At the hybrid DFT (HSE06) level, substitutional Te in diamond cubic silicon (space group Fd-3m, no. 227) (remark: further charges may be stable) shows a no-phonon line energy for hole trapping by the defect in charge state +1 of 0.67 eV, a reorganization energy for hole capture by the q = +1 defect of 0.09 eV, an average phonon energy for hole capture in charge state +1 of 46 meV, a free-to-bound emission peak (radiative hole capture, initial q = +1) of 0.58 eV and an emission FWHM at 300 K for hole capture in charge state +1 of 0.18 eV.
According to r2SCAN with HSE06 band edges, a Sc self-interstitial in ScWN3 (space group R3c, no. 161) (remark: further charges may be stable) has a no-phonon line energy for hole trapping by the defect in charge state +1 of 1.70 eV, a reorganization energy for hole capture by the q = +1 defect of 0.44 eV, an average phonon energy for hole capture in charge state +1 of 54 meV, a free-to-bound emission peak (radiative hole capture, initial q = +1) of 1.26 eV and an emission FWHM at 300 K for hole capture in charge state +1 of 0.41 eV.
According to r2SCAN with HSE06 band edges, an O vacancy defect in zircon-type lutetium orthovanadate (remark: further charges may be stable) has a no-phonon line energy for hole trapping by the defect in charge state +1 of 3.28 eV and a reorganization energy for hole capture by the q = +1 defect of 2.51 eV.
At the DD-RSH-CAM level, a N atom occupying a S lattice site in stannite copper cadmium tin sulfide (space group I-42m, no. 121) shows a no-phonon line energy for hole trapping by the defect in charge state -1 of 1.30 eV, a reorganization energy for hole capture by the q = -1 defect of 0.28 eV, an average phonon energy for hole capture in charge state -1 of 44 meV, a free-to-bound emission peak (radiative hole capture, initial q = -1) of 1.02 eV and an emission FWHM at 300 K for hole capture in charge state -1 of 0.31 eV.
At the r2SCAN with HSE06 band edges level, an O self-interstitial in tetragonal barium titanate (remark: By its imaginary polar vibration the perfect crystal would distort at 0 K, and these numbers are for the undistorted form) shows a ZPL (e⁻ capture at q = +1) of 2.48 eV, a Franck–Condon shift for electron capture at charge +1 of 0.94 eV, an average phonon energy ⟨ħω⟩ for electron trapping at a defect of charge +1 of 89 meV, a free-to-bound emission peak (radiative electron capture, initial q = +1) of 1.54 eV and a PL FWHM (300 K, electron capture, initial charge +1) of 0.70 eV.
At the r2SCAN with HSE06 band edges level, an O vacancy defect in hexagonal barium aluminate (space group P6_3, no. 173) (Wyck. 6c, x/a = 0.18, y/b = 0.68, z/c = 0.74) (remark: further charges may be stable) shows a no-phonon line energy for hole trapping by the defect in charge state +1 of 3.08 eV, a reorganization energy for hole capture by the q = +1 defect of 1.88 eV, an average phonon energy for hole capture in charge state +1 of 51 meV, a lower bound on the HR factor for hole capture at charge +1 of 37.1, a classical barrier height Eb for nonradiative h⁺ capture at q = +1 of 0.19 eV and a free-to-bound emission peak (radiative hole capture, initial q = +1) of 1.19 eV.
According to r2SCAN with HSE06 band edges, an O self-interstitial in AgNb3O8 (space group Ibam, no. 72) (remark: further charges may be stable) has a ZPL (e⁻ capture at q = +1) of 1.97 eV, a Franck–Condon shift for electron capture at charge +1 of 0.76 eV, an average phonon energy ⟨ħω⟩ for electron trapping at a defect of charge +1 of 38 meV, a classical barrier for electron capture by multiphonon emission at a center of charge +1 of 0.48 eV, a free-to-bound emission peak (radiative electron capture, initial q = +1) of 1.21 eV and a PL FWHM (300 K, electron capture, initial charge +1) of 0.51 eV.
According to r2SCAN with HSE06 band edges, a W atom occupying a Nb lattice site in CuNb3O8 (space group P2_1/c, no. 14) (site multiplicity 4, Wyckoff letter e, coordinates 0.25 0.75 0.42) (remark: further charges may be stable) has a no-phonon line energy for hole trapping by the defect in charge state 0 of 1.43 eV, a reorganization energy for hole capture by the q = 0 defect of 0.22 eV, an average phonon energy for hole capture in charge state 0 of 72 meV, a free-to-bound emission peak (radiative hole capture, initial q = 0) of 1.21 eV and an emission FWHM at 300 K for hole capture in charge state 0 of 0.31 eV.
According to r2SCAN with HSE06 band edges, a Mn atom occupying a Cd lattice site in Cd3O2S (space group Cc, no. 9) (4a (0.06, 0.23, 0.51)) has a ZPL (e⁻ capture at q = +2) of 0.59 eV.
At the hybrid DFT (HSE06) level, a Fe atom occupying a Ga lattice site in cubic gallium arsenide shows a ZPL (e⁻ capture at q = 0) of 0.98 eV, a Franck–Condon shift for electron capture at charge 0 of 0.10 eV, a free-to-bound emission peak (radiative electron capture, initial q = 0) of 0.88 eV and a PL FWHM (300 K, electron capture, initial charge 0) of 0.17 eV.
At the r2SCAN with HSE06 band edges level, a Ni atom occupying an Ag lattice site in BaAgSF (space group P4/nmm, no. 129) (remark: further charges may be stable) shows a no-phonon line energy for hole trapping by the defect in charge state 0 of 1.27 eV, a reorganization energy for hole capture by the q = 0 defect of 0.84 eV, an average phonon energy for hole capture in charge state 0 of 15 meV, a lower bound on the HR factor for hole capture at charge 0 of 56.5 and a classical barrier height Eb for nonradiative h⁺ capture at q = 0 of 0.05 eV.
At the r2SCAN with HSE06 band edges level, N on Ga's site in La2GaN3 (space group C2/c) (remark: further charges may be stable) shows a no-phonon line energy for hole trapping by the defect in charge state -1 of 1.34 eV.